Calculated properties

Compound; Space group; Theory; Shear modulus G [GPa]; Elastic modulus (E) [GPa]
orthorhombic Zn2AlO2N; #36; DFT-r2SCAN; 66; 175
orthorhombic GdCuSi2; #63; DFT-r2SCAN; 72; 177
monoclinic MoAs2O7; #14; DFT-r2SCAN; 15; 36
NiFe2Se4; C2/m; DFT-r2SCAN; 29; 74